formula  theory  remark  result
ZrRuSi/Si(110) interface  r2SCAN with HSE06 band edges  this method failed its lab check  n-type Schottky barrier 0.31 eV; p-type Schottky barrier 0.81 eV
AgMg(110)/ScN(001) (rock salt type) interface  r2SCAN+rVV10 with HSE06 band edges  -  n-type Schottky barrier -0.37 eV
PdSi/AlN(10-10) interface  r2SCAN with HSE06 band edges  this method failed its lab check  n-type Schottky barrier 2.55 eV; p-type Schottky barrier 3.05 eV
amorphous Ge₀.₅Hf₀.₅O₁.₄₅N₀.₃₆ on GaN  r2SCAN with hybrid band edges  a learned potential made the glass; this method failed a lab check: barrier for electrons  electron injection barrier 1.404 eV